Simulation summary

When the reaction AlMe3 → AlC2H6* + CH3* (AlMe3 = trimethylaluminium) on amorphous SiO2 surface bearing 4.1 OH groups per nm² (supercell area of 1.45 nm²) is calculated with rev-vdW-DF2//r²SCAN+rVV10 (remark: r2SCAN+rVV10 missed its lab check on barriers; one patch of a glass that a learned potential made; the slab has a lower form), the activation barrier (from the adsorbed state) is 2.69 eV and the transition-state energy (relative to the separated reactants) is 1.74 eV.

When the reaction Ru(dmbd)(CO)2* + H2 → Ru(dmbd)(CO)2(H2) (which leaves the surface) on amorphous Si3N4 with 4.3 NH2 and 4.3 NH per nm², carrying the product of Ru(dmbd)(CO)3 → Ru(dmbd)(CO)2* + CO (supercell area of 1.16 nm²) is calculated with HSE06-D3(BJ)//r²SCAN+rVV10 (remark: not checked against measurements; its edge-sharing tetrahedra may be unusually reactive; one patch of a glass that a learned potential made; the slab has a lower form), the activation barrier (from the adsorbed state) is 1.09 eV, the transition-state energy (relative to the separated reactants) is 1.00 eV, the reaction energy (from the separated reactants to the adsorbed products) is 0.29 eV, the reaction energy (from the separated reactants to the separated products) is 1.04 eV and the desorption energy of the gaseous product is 0.75 eV.

We ran HSE06-D3(BJ)//r²SCAN+rVV10 on the etch step Cl2(g) → Cl (on the site's neighbour Si) + Cl (on the site's own Si), with the surface's Si-Si parted (the first reaction of Cl2 near the Si-O back bond of (*O)(*Si)(*SiCl)SiCl; O inserted in one of its back bonds) on (100) silicon with a 2×1 dimer reconstruction and every dimer atom singly Cl-terminated (in-plane cell area of 1.18 nm²) (remark: r2SCAN+rVV10 missed its lab check on barriers; another bond may react more easily) and found that its activation barrier (from the adsorbed state) is 0.77 eV, its transition-state energy (relative to the separated reactants) is 0.56 eV, its reverse barrier is 2.84 eV and its overall barrier (largest rise from any state to a later one) is 0.77 eV.

When the ligand transfer F* + Zn(C2H5)2 → C2H5* + ZnF(C2H5), which hands C2H5 to a top Hf atom (originally bonded to 5 F and 1 O) on amorphous HfO2 with 6.7 F per nm² (1.19 nm² cell) is calculated with r²SCAN+rVV10 (remark: this method missed its lab check on barriers; a higher saddle may lie on the way; one patch of a glass that a learned potential made; the barrier may be largely the molecule's release from another site; the surface is metastable, as it has a lower form), the activation barrier (from the adsorbed state) is 1.12 eV, the transition-state energy (relative to the separated reactants) is -0.08 eV, the reverse barrier (from the adsorbed products) is 0.16 eV and the overall barrier (largest rise from any state to a later one, desorption included) is 2.25 eV.

When the reaction O-H* + MoOF4 → O-MoF4(OH)* on hydroxylated monoclinic ZrO2(-111), with 4.5 bridging OH per nm² (1.33 nm² cell) is calculated with HSE06-D3(BJ)//r²SCAN+rVV10 (remark: r2SCAN+rVV10 missed its lab check on barriers; includes a rearrangement of the surface; other bonds change too), the activation barrier (from the adsorbed state) is 1.73 eV.

When the etch step SOCl2(g) → Cl (on 1 Al) + SOCl (on 1 Al and 1 N) (SOCl2 breaking its S-Cl bond) on clean AlN(10-10) surface (in-plane cell area of 0.93 nm²) is calculated with r²SCAN+rVV10 (remark: not checked against measurements; no saddle was found), the activation barrier (from the start of the path) is 0.00 eV.

When the reaction SiH3(NSi2H6) → SiH3* + NSi2H6* on bare W(110) (1.13 nm² cell) is calculated with r²SCAN+rVV10 (remark: this method missed its lab check on barriers), the activation barrier (from the adsorbed state) is 0.58 eV and the transition-state energy (relative to the separated reactants) is -6.34 eV.

When the reaction Ru(EtCp)2 → C14H17Ru* + H* (by C-H scission, with the H going to the surface's N; Ru(EtCp)2 = bis(ethylcyclopentadienyl)ruthenium) on clean TiN(100) (supercell area of 1.16 nm²) is calculated with RPBE//r²SCAN+rVV10 (remark: r2SCAN+rVV10 missed its lab check on barriers; crowded by its periodic images; its electronic state is in doubt), the activation barrier (from the adsorbed state) is 1.51 eV.

We ran rev-vdW-DF2//r²SCAN+rVV10 on the reaction AlCl3(g) → AlCl2* + Cl* (dissociative adsorption) at two neighbouring atoms of a step's edge (bare C and bare C) on 4H-SiC(0001) with single-bilayer steps and hydrogen passivation everywhere but the reaction site (surface supercell of 2.62 nm²) (remark: r2SCAN+rVV10 missed its lab check on barriers; a higher saddle may lie on the way; a spin crossing wasn't calculated; the saddle covers only a later part of the step) and found that its activation barrier (from the start of the path) is 0.19 eV, its transition-state energy (relative to the separated reactants) is -1.77 eV and its reverse barrier is 0.09 eV.

When the reaction CH3* + H* → CH4(g) (recombinative desorption) at two neighbouring top atoms (Ga-CH3 and Ga-H) on H-precovered Al0.25Ga0.75N(0001), reaction site excepted (θ_H = 0.75 ML, cell area 1.04 nm²) is calculated with HSE06-D3(BJ)//r²SCAN+rVV10 (remark: r2SCAN+rVV10 missed its lab check on barriers; one random arrangement of the alloy), the activation barrier is 2.59 eV and the reverse barrier (from the adsorbed products) is 0.54 eV.

We ran ωB97M-V//r²SCAN+rVV10 on the ligand transfer F* + SiCl3(CH3) → Cl* + SiFCl2(CH3), which hands Cl to a top Al atom (originally bonded to 3 O and 3 F) on fluorinated α-Al2O3(0001), with 15.3 F per nm² (1.37 nm² cell) (remark: r2SCAN+rVV10 missed its lab check on barriers; a higher saddle may lie on the way; a surface atom is also pulled from its site) and found that its activation barrier (from the adsorbed state) is 3.01 eV, its transition-state energy (relative to the separated reactants) is 2.65 eV, its reverse barrier (from the adsorbed products) is 1.07 eV and its overall barrier (largest rise from any state to a later one, desorption included) is 3.01 eV.

When the reaction GeH3* → GeH* + H2(g) (elimination from an adsorbed fragment; the group's H leaves with one of its own H atoms) at two bonded surface atoms (Ge-GeH3 and Ge-H) on otherwise H-covered Si(110) (1.25 nm² cell) is calculated with RPBE//r²SCAN+rVV10 (remark: not checked against measurements; a higher saddle may lie on the way; the saddle covers only part of the step; the surface rearranged as it relaxed), the activation barrier is 1.61 eV and the reverse barrier (from the adsorbed products) is 0.42 eV.